DFT results

According to B2GP-PLYP-D3(BJ)//ωB97X-D3(BJ), gaseous SnMe3(OiPr) (name: isopropoxotrimethyltin) (remark: not checked against measurements; the ion is at best metastable) has an adiabatic electron affinity of -0.34 eV and a first VDE of the corresponding monoanion of 1.31 eV. According to CCSD(T)//ωB97X-D3(BJ), gaseous MnBr(CO) (name: bromo(carbonyl)manganese) (remark: not checked against measurements; spin-contaminated; the ion may have a lower form) has an adiabatic electron affinity of 1.31 eV and a first VDE of the corresponding monoanion of 1.54 eV. At the ωB97M-V//ωB97X-D3(BJ) level, gaseous NO2 (name: nitrogen dioxide) shows an adiabatic electron affinity of 2.27 eV. At the PBE0-D3(BJ)//ωB97X-D3(BJ) level, gaseous Ge(dmamp)2 (name: bis(1-dimethylamino-2-methyl-2-propoxo)germanium) (remark: not checked against measurements; the ion is at best metastable) shows an AEA with rearrangement upon electron attachment of -0.51 eV and a VDE of the rearranged anion of 0.76 eV. According to PBE0-D3(BJ)//ωB97X-D3(BJ), gaseous GeH2(OMe)2 (name: dimethoxygermane) (remark: not checked against measurements; the ion is at best metastable) has an adiabatic electron affinity of -0.32 eV and a first VDE of the corresponding monoanion of 1.71 eV. At the B2GP-PLYP-D3(BJ)//ωB97X-D3(BJ) level, gaseous AsH2(NMe2) (name: (dimethylamino)arsine) (remark: not checked against measurements; the ion is at best metastable) shows an adiabatic electron affinity of -0.75 eV and a first VDE of the corresponding monoanion of 0.33 eV. At the PBE0-D3(BJ)//ωB97X-D3(BJ) level, gaseous Rh(OAc) (name: (acetato)rhodium) (remark: not checked against measurements; a ground state's spin is unsure) shows an adiabatic electron affinity of 0.98 eV and a first VDE of the corresponding monoanion of 1.35 eV. At the PBE0-D3(BJ)//ωB97X-D3(BJ) level, gaseous SiH2ClBr (name: bromochlorosilane) (remark: not checked against measurements) shows an adiabatic electron affinity of 0.62 eV and a first VDE of the corresponding monoanion of 2.63 eV. At the CCSD(T)//ωB97X-D3(BJ) level, gaseous SiMe2Cl2 (name: dichlorodimethylsilane) (remark: the ion is at best metastable) shows an adiabatic electron affinity of -0.18 eV. According to ωB97M-V//ωB97X-D3(BJ), gaseous AsCl(NEt2) (name: chloro(diethylamido)arsenic) (remark: not checked against measurements) has an adiabatic electron affinity of 1.43 eV. At the CCSD(T)//ωB97X-D3(BJ) level, gaseous SiHF2Cl (name: chlorodifluorosilane) (remark: the ion is at best metastable) shows an adiabatic electron affinity of -0.26 eV. According to r2SCAN-D4//ωB97X-D3(BJ), gaseous AsH2(SiH3) (name: (silyl)arsine) (remark: not checked against measurements; the ion is at best metastable) has an adiabatic electron affinity of -0.25 eV and a first VDE of the corresponding monoanion of 0.87 eV.